Calculated properties

1. titanium nitride TiN [Fm-3m, #225], square-microfaceted, densely packed step (type A) on the (111) surface, terminated by Ti atoms,, monolayer-high step from the (223) vicinal, 12.0 Å wide terraces, unreconstructed, second-lowest-energy termination (PBEsol, μ midway between pure-element limits), nitrogen-rich by 0.33 atoms per period vs crystal and terraces, least-coordinated Ti has 3 neighbours: RPBE on rescaled PBEsol geometries (remark: such dipoles came out smaller than the few measured ones) step dipole moment per period (positive if it lowers the work function) 0.462 D